We ran r²SCAN with semicore states on an O atom (bonded to 1 In, 1 Ga and 2 Zn at 1.87 to 2.20 Å) (the higher in coupling of 2 such) in amorphous In-Ga-Zn-O (In:Ga:Zn = 3:1:2) (pristine, quenched model 6) (remark: such values missed their lab check; a learned potential made the glass) and found that its C_Q(¹⁷O) is 1.97 MHz.
We ran r²SCAN+rVV10 on Ce-doped polar orthorhombic ZrO₂ (Pca2₁) with Ce on 6.25% of cation sites ((111) film, -1% biaxial strain, one Zr₃₀Ce₂O₆₄ SQS) and found that its average Bader charge of Ce is 2.41 e, its average Bader charge of Zr is 2.69 e and its average Bader charge of O is -1.34 e.
When the fluorine interstitial neighboring a substitutional platinum atom (Fᵢ–Pt(Si)) in diamond cubic Si (charge -1, atom: Si with 3 Si at 2.25 to 2.31 Å and 1 Pt at 2.41 Å, bonded to the defect's own Si) is calculated with PBEsol ΔSCF on r²SCAN geometries (remark: such values missed their lab check; one k-point can split like atoms by about 0.3 eV; the frozen core may make Si's shifts 10 to 20% too large), the EB(Si 2p) − EB(Si 2p, perfect crystal) is -0.94 eV.
When a surface Ir atom (bonded to 9 Ir, and to O of the adsorbate; 1.2 Å below the adsorbate-free surface's top heavy atom; one of 2 alike) beside intact adsorbed CF3COOH on Ir(111)-(2×2) with 0.25 ML of O in fcc sites (coverage 0.98 × 10¹⁴ cm⁻²) is calculated with r²SCAN on r²SCAN+rVV10 geometries (remark: at best metastable, as a reacted form is lower; a bond of the surface opens), the ground-state q_Bader(Ir) is 0.24 e, the Bader charge on Ir in the core-hole state, including the charge of the hole is 0.06 e and the full span of initial-state Ir 4f7/2 XPS shifts within the set of like atoms (highest − lowest) is 0.12 eV.
We ran RPBE//rev-vdW-DF2 on the reaction Ta(CH3)4Cl* + H* → Ta(CH3)3Cl* + CH4* on Al-terminated Al3Ta(110) (remark: this method puts whole depositions too far uphill) and found that its reaction energy with each species adsorbed separately is -1.84 eV.
When TS2 for aqueous Si–N hydrolysis of Si(CH₃)(OH)₂-NHSiH₃ (SiCN cluster model) by H2O (3 further explicit waters, in pure water, associative path; at this point: Si-N breaks and 2 H transfers) is calculated with ωB97M-V/SMD//B3LYP-D4, the Si–N(leaving group) Wiberg bond index is 0.40, the IAO-derived charge of the silicon center is 1.75 e and the IAO charge q(N) of the leaving atom is -0.94 e.
When a single Rh adatom on Ir_1ML/Rh(111) (pseudomorphic) is calculated with r²SCAN+rVV10 (remark: this method missed its lab check on metal adatoms; the program warned about an electronic state; the slab's magnetism may be an artefact; the added element's arrangement is assumed), the E_ads (vs. isolated atom, negative = bound) is -4.584 eV.
When an O atom (bonded to 1 In, 1 Ga and 2 Zn; 3.13 Å from the defect) at interstitial H (charge -1; as a hydroxyl; nearest metals Zn at 2.5 Å, Zn at 2.6 Å, Zn at 2.7 Å, Ga at 2.8 Å and Ga at 2.8 Å) in amorphous In-Ga-Zn-O (In:Ga:Zn = 1:3:6) is calculated with HSE06 on r²SCAN geometries (remark: such values missed their lab check; a learned potential made the glass; metals trap two of the electrons, and in HSE06 such forms are almost never as stable as charge +1), the C_Q(¹⁷O) is 3.25 MHz.
When the reaction Al(N(CH3)2)(Cp)* → Al(N(CH3)2)* + (Cp)* on Al-terminated θ-CuAl2(001) is calculated with harmonic transition-state theory on rev-vdW-DF2 (remark: this method missed its lab check on barriers), the log10 of the forward rate constant in s⁻¹ at 200 °C is 6.5, the log10 of the forward rate constant in s⁻¹ at 300 °C is 7.5, the log10 of the forward rate constant in s⁻¹ at 400 °C is 8.2 and the log10 of the reverse rate coefficient in s⁻¹ per surface site at 300 °C, for unit coverages of the reacting species is 8.8.
When an O atom (neighbours Ga at 1.82 Å (which has 4 O), Ga at 1.83 Å (4 O), Zn at 2.05 Å (5 O)) in amorphous In-Ga-Zn-O (In:Ga:Zn = 5:1:3) (quenched, defect-free, sample ID 2, 1 eV broadening applied, energy calibrant: measured ZnO peak) is calculated with LAK with a full core hole on r²SCAN geometries (remark: such values missed their lab check; a learned potential made the glass), the leading-edge position of the O K-edge XAS at σ_abs = 0.25 Mb is 532.54 eV, the O K-edge XAS centroid (528–548 eV) is 538.61 eV and the O K-edge XAS peak position (only peak) is 536.2 eV.
When an In atom (bonded to 5 O; to 6 O without the defect; 2.54 Å from the defect) at an O vacancy (charge 0; the missing O was bonded to 1 In, 1 Ga and 1 Zn; nearest metals Zn at 1.7 Å, Ga at 1.7 Å, In at 2.5 Å, Ga at 2.6 Å and In at 2.9 Å) in amorphous InGaZnO₄ (a-InGaZnO₄) is calculated with r²SCAN (remark: such values missed their lab check, which had only other elements; a learned potential made the glass; includes a lasting rearrangement of the glass), the quadrupole coupling constant C_Q of ¹¹⁵In is 216 MHz and the quadrupole asymmetry parameter η is 0.38.
When Sn-doped polar orthorhombic (Pca2_1) ZrO₂ with Sn on 3.12% of the cation sites and uncompensated vacancies on 3.12% of the O sites (unstressed, one Zr₃₁SnO₆₂ special quasi-random structure, single-domain, long axis labelled 1, positive 3 along the polarization relative to the fluorite parent phase) is calculated with LDA (remark: not checked against measurements), the stiffness matrix element C11 is 371 GPa, the stiffness matrix element C22 is 356 GPa, the stiffness matrix element C33 is 339 GPa, the stiffness matrix element C23 is 119 GPa, the stiffness matrix element C13 is 117 GPa and the stiffness matrix element C12 is 151 GPa.
When the Σ53 (6-41)[11-2] symmetric tilt grain boundary in CsCl-type IrAl is calculated with RPBE (remark: not checked against measurements), the work of separation, W_sep is 2.48 J m-2.
We ran HSE on oxygen-site fluorine neighboring silicon-site aluminum (F(O)–Al(Si)) in quartz (SiO₂) in P3₂21, trigonal (charge +1, spin 1/2, about C1 symmetry, nucleus: O with 1 Si at 1.65 Å and 1 Al at 1.72 Å, with the most spin) (remark: HSE06, which gave the structure, may spread the hole too far) and found that its a_iso(¹⁷O) is -31.5 MHz, its oxygen-17 anisotropic hyperfine constant b, defined by A∥ = a + 2b is -76.8 MHz, its local spin population from Voronoi analysis is 0.479 electrons, its l = 0 projected spin population in the atom's PAW sphere is 0.008 electrons and its net p-electron spin within the atom's projector augmented-wave sphere is 0.403 electrons.
We ran r²SCAN on oxygen-site nitrogen neighboring oxygen-site nitrogen (N(O)–N(O)) in corundum (Al₂O₃) (charge state 0) and found that its Bader charge on a single Al atom at 2.7 Å from the defect centre is 2.50 e, its Bader charge on a single O atom at 3.0 Å from the defect centre is -1.68 e, its Bader charge on a single O atom at 3.2 Å from the defect centre is -1.68 e, its Bader charge on a single O atom at 3.5 Å from the defect centre is -1.68 e, its Bader charge on a single Al atom at 3.6 Å from the defect centre is 2.49 e and its Bader charge on a single Al atom at 4.2 Å from the defect centre is 2.51 e.
When an O atom (bonded to 4 In at 2.07 to 2.20 Å) in amorphous ternary oxide containing indium and zinc in a mole ratio of 5 to 1 (pristine, quenched model 1) is calculated with r²SCAN (remark: such values missed their lab check; a learned potential made the glass), the C_Q(¹⁷O) is -2.94 MHz and the quadrupole asymmetry parameter η is 0.62.